Calculated properties

crystal, symmetry, case, theory, remark, energy of substitution [eV]
2H delafossite YCuO₂, -, "As_O center, site fraction 1/16", r²SCAN, -, 5.70
Hf5Co2Au, I4/mcm, "Cu substituting for Au, 1 in 4", r²SCAN, -, 1.13
A15 V₃Co, -, "Ca_V center, site fraction 1/24", PBEsol, -, 4.04
Ca₂SnO₄, Pbam, "P_O center (4-fold site), site fraction 1/16", HSE06, -, 6.12
Zr4CoNi3, Pmm2, "Hf substituting for Zr (next to 4 Co and 3 Ni), 1 in 16", MACE-MPA-0 (machine-learned potential), -, -0.16
Y₄ZnSe₃, I4/mmm, "Cl_Se center (site 1 of 2), site fraction 1/12", PBEsol, -, 0.61
stannite Cu2ZnSiTe4, I-42m, "V substituting for Si, 1 in 4", r²SCAN+rVV10, -, -0.27
In₅Al₂As₄Sb₃, Cm, "Zn_Al center (next to 3 As and 1 Sb), site fraction 1/6", r²SCAN, -, 0.59
BaLaPd₂Ga₂, P3̄m1, "Au_Pd center, site fraction 1/8", HSE06, doubtful, 0.23
chalcopyrite AgGaS₂, -, "Hg_Ag center, site fraction 1/8", PBEsol, -, 1.13
Hf₂Ge, I4/mcm, "Cd_Ge center, site fraction 1/8", r²SCAN+rVV10, -, 2.86
ScCu5Sn2, P4/mmm, "Hf substituting for Sc, 1 in 4", r²SCAN+SOC, -, 0.60
BaLa₂SnO₆, P2₁/c, "Pb_Sn center, site fraction 1/4", TM, doubtful: it includes the strain energy of another functional's geometry, 2.74
RhSn₂, I4/mcm, "Nb_Rh center, site fraction 1/8", HSE06, -, 1.63
Ir₂Pt, P3̄m1, "Ni_Pt center, site fraction 1/9", HSE06, -, -0.04
stannite Cu₂HgSiTe₄, -, "Zn_Si center, site fraction 1/4", MACE-MPA-0 (machine-learned potential), -, -0.30